DFT results

BaSrHf2O6 (Pmm2), +3% biaxial strain in the (100) plane by r²SCAN → ΔE vs. the undeformed cell 27.57 meV/atom, mean biaxial stress (tension positive) 9.113 GPa
Cu2ZnSnO4 (P-3m1, No. 164), at 2 GPa by LDA → lattice parameter along the a axis 3.181 angstrom, length of lattice vector c 11.34 angstrom, density 6.270 g/cm^3, mean nearest-neighbor separation 1.860 angstrom, minimum first-shell coordination distance d_min of Sn 2.147 angstrom, first-shell Sn bond distance (max.) 2.147 angstrom
MgZn2S2Te (Imm2, No. 44) by HSE06@PBE → calculated direct band gap 2.044 eV
MgCu4O5 (R-3m, No. 166) by PBEsol → magnetic moment per atom 0.00 μ_B/atom
L12 TiAl3 by EAM (force field) → mean atomic volume 16.6 Å3/atom
Ru2SnSeS2 (Pc, No. 7), +3% strain along the [010] axis, no transverse cell relaxation by PBEsol → mean nearest-neighbor separation 2.373 angstrom, minimum first-shell coordination distance d_min of S 2.266 angstrom, first-shell S bond distance (max.) 2.574 angstrom
Al8Se7S (Cm, No. 8), at the lattice parameters of Ga8Se7S by HSE06 → calculated direct band gap 1.704 eV
3C-SiC by WC → calculated electronic band gap 1.28 eV; vs observed: band gap 2.2 eV (3C, bulk)